DFT results

r²SCAN+U predicts that LiFe(SO4)2 in P21 has a formation energy of -1.75 eV/atom. r2SCAN meta-GGA predicts that Ca3Zn3Ga8 in Immm has a formation energy of -0.40 eV/atom. r²SCAN+rVV10 gives Tl4ZrS4 in P-1 a formation energy of -0.95 eV/atom. r²SCAN+rVV10 gives La2CuSe in Cmcm a formation energy of -1.15 eV/atom. r2SCAN meta-GGA predicts that Sc2Cu3Ga in Fmmm has a formation energy of -0.35 eV/atom. r²SCAN+U gives layered double perovskite La2CuSnO6 a formation energy of -2.70 eV/atom. r²SCAN+rVV10 predicts that La7IrI12 in R-3 has a formation energy of -1.59 eV/atom. r2SCAN meta-GGA gives Sc2MgSb2 in P4/mbm a formation energy of -0.78 eV/atom. r²SCAN+rVV10 gives La3CSb in Pm-3m a formation energy of -0.72 eV/atom. r2SCAN meta-GGA gives YMnFeP2 in I-4m2 a formation energy of -0.90 eV/atom. r²SCAN+U+rVV10 predicts that FeRuBr6 in Cm has a formation energy of -0.51 eV/atom. r2SCAN meta-GGA gives Y2ZrIr3 in P6_3/mmc a formation energy of -0.92 eV/atom.